DFT results

crystal  space group  system  theory  remark  result
HfZrPtCo  F-43m  -  WC  -  near-Fermi-level density of states (DOS, window half-width ≈ 0.2 eV) 1.030 states/eV per atom; average v_F 3.862 10⁵ m/s; degree of spin polarisation around E_F -8.97 %; maximum local spin moment 0.932 μ_B
Hf-Rh-Ag-Sn compound HfRhAgSn  F-43m  on the lattice of TiRhAgSn  DFT-r2SCAN  -  near-Fermi-level density of states (DOS, window half-width ≈ 0.2 eV) 0.214 states/eV per atom; average v_F 3.169 10⁵ m/s; elastic stiffness coefficient c11 204.9 GPa; elastic stiffness coefficient c12 215.1 GPa; elastic stiffness coefficient c44 88.21 GPa
Ir-Pd compound IrPd  I4₁/amd  on the lattice of IrNi  DFT-PBEsol  -  near-Fermi-level density of states (DOS, window half-width ≈ 0.2 eV) 0.852 states/eV per atom; average v_F 5.036 10⁵ m/s; polycrystalline shear modulus in the Voigt-Reuss-Hill approximation 230.8 GPa; Young's modulus (Voigt–Reuss–Hill average) 613.1 GPa; elastic stiffness coefficient c11 805.3 GPa; elastic stiffness coefficient c12 535.2 GPa
Bi2PS  R-3m  on the lattice of Bi2AsS  N12  doubtful  near-Fermi-level density of states (DOS, window half-width ≈ 0.2 eV) 0.400 states/eV per atom
Ga₄SbBi₃  R3m  -  DFT-PBEsol  -  near-Fermi-level density of states (DOS, window half-width ≈ 0.2 eV) 0.081 states/eV per atom
Mn-Ir compound Mn₂Ir  C2/m  at 6 GPa  DFT-PBEsol  -  near-Fermi-level density of states (DOS, window half-width ≈ 0.2 eV) 0.975 states/eV per atom
BaBiF6  R-3m  at 8 GPa  OFR2  -  near-Fermi-level density of states (DOS, window half-width ≈ 0.2 eV) 0.369 states/eV per atom
Ti-Ta-Fe-Co compound TiTaFeCo  F-43m  -  DFT-PBEsol  -  near-Fermi-level density of states (DOS, window half-width ≈ 0.2 eV) 0.873 states/eV per atom; average v_F 3.123 10⁵ m/s; degree of spin polarisation around E_F 37.81 %; polycrystalline shear modulus in the Voigt-Reuss-Hill approximation 70.20 GPa; Young's modulus (Voigt–Reuss–Hill average) 189.8 GPa; elastic stiffness coefficient c11 311.9 GPa
In₄NAs₃  Pmm2  -  vdW-DF3-opt2  -  near-Fermi-level density of states (DOS, window half-width ≈ 0.2 eV) 0.050 states/eV per atom
V₂HfSiC₄  P3m1  at 4 GPa  DFT-PBEsol  -  near-Fermi-level density of states (DOS, window half-width ≈ 0.2 eV) 0.587 states/eV per atom
Sc2ZrO  P63/mmc  -  MS2  -  near-Fermi-level density of states (DOS, window half-width ≈ 0.2 eV) 0.805 states/eV per atom
Mo-Ir-Co compound MoIrCo  P2₁/m  -  DFT-PBEsol  -  near-Fermi-level density of states (DOS, window half-width ≈ 0.2 eV) 0.887 states/eV per atom; polycrystalline shear modulus in the Voigt-Reuss-Hill approximation 152.7 GPa; Young's modulus (Voigt–Reuss–Hill average) 395.2 GPa; VRH Poisson's ratio 0.294; polycrystalline P-wave velocity 5.967 km/s; v_t (polycrystal) 3.224 km/s
Ta-Nb-Co-Al compound TaNbCo₃Al₃  P4mm  +2% biaxial strain in the (001) plane, other dimensions held  SCAN  doubtful: the average over energy may be far from the value at the Fermi level itself, and can even change the other way  near-Fermi-level density of states (DOS, window half-width ≈ 0.2 eV) 0.834 states/eV per atom
tetragonal IrTi  -  -1.6% uniaxial strain along [110]  AM05  -  near-Fermi-level density of states (DOS, window half-width ≈ 0.2 eV) 0.987 states/eV per atom; average v_F 4.274 10⁵ m/s
Ti-V-Ga compound TiV₂Ga₃  Cmmm  -  WC  -  near-Fermi-level density of states (DOS, window half-width ≈ 0.2 eV) 0.536 states/eV per atom
Zr₄GaCdC₂ (zirconium gallium cadmium carbide)  P-6m2  -  DFT-PBEsol  -  near-Fermi-level density of states (DOS, window half-width ≈ 0.2 eV) 0.569 states/eV per atom
Mg-Ta-Co compound MgTaCo₂  Fm-3m  on the lattice of MgZrCo2  WC  -  near-Fermi-level density of states (DOS, window half-width ≈ 0.2 eV) 0.528 states/eV per atom; average v_F 3.337 10⁵ m/s; degree of spin polarisation around E_F 63.08 %; maximum local spin moment 0.577 μ_B
Cs4CuHgAs2  C2/m  -  DFT-r2SCAN  -  near-Fermi-level density of states (DOS, window half-width ≈ 0.2 eV) 0.559 states/eV per atom
Cu₆Sn₂BiSb (copper tin bismuth antimonide)  P-6m2  -  OFR2  doubtful: the k-mesh, or the interpolation on it, may be too coarse  near-Fermi-level density of states (DOS, window half-width ≈ 0.2 eV) 0.328 states/eV per atom
Ti-Zn-Bi compound Ti₆ZnBi₂  P-62m  -  SOGGA11  -  near-Fermi-level density of states (DOS, window half-width ≈ 0.2 eV) 0.842 states/eV per atom
Hf-Ni-Zn-Ga compound Hf₂Ni₄ZnGa  P-3m1  -  LAK  -  near-Fermi-level density of states (DOS, window half-width ≈ 0.2 eV) 0.611 states/eV per atom
ZrTiIr6  Fm-3m  -0.8% uniaxial strain along [001]  DFT-r2SCAN  -  near-Fermi-level density of states (DOS, window half-width ≈ 0.2 eV) 0.696 states/eV per atom; strain energy E_s 0.927 meV/atom; uniaxial stress (tension positive) -2.404 GPa
Pd₅PbSb (palladium lead antimonide)  P4/mmm  -  DFT-HSE06  -  near-Fermi-level density of states (DOS, window half-width ≈ 0.2 eV) 0.287 states/eV per atom
Cu3Sn  P63/mmc  -1.2% biaxial strain in the (11-20) plane  DFT-PBEsol  doubtful  near-Fermi-level density of states (DOS, window half-width ≈ 0.2 eV) 0.281 states/eV per atom